First-principles data

bilayer of GaSe-type Ga2SSe (S-Ga-Ga-Se from the bottom) on H-MoTe2 midway between AbA BaaB and AbA CbbC stacking, atomic planes listed from the bottom, A/B/C for anions, layers strained to share one in-plane unit cell; r2SCAN+rVV10 (remark: not checked against measurements); energy relative to AbA BaaB stacking: 19.05 meV per unit cell; d_int (distance between the layers' facing atomic planes): 3.521 Å; potential step (top vacuum minus bottom vacuum): 248.0 mV